{"formula": "wurtzite MgSe", "sg": "#186", "case": "uniaxially strained by +1.5% along [1-100]", "xc": "PBEsol on HSE06 bands + spin-orbit coupling", "directionally averaged electron mobility at 300 K [cm2/V·s]": 289.8, "electron mobility parallel to the applied stress at 300 K [cm2/V·s]": 304.4, "electron mobility μe at 300 K averaged over directions normal to the stress axis [cm2/V·s]": 282.5, "isotropically averaged hole mobility (T = 300 K) [cm2/V·s]": 21.64, "longitudinal hole mobility μh (along the stress, T = 300 K) [cm2/V·s]": 11.20, "average μh normal to the stress axis at 300 K [cm2/V·s]": 26.87}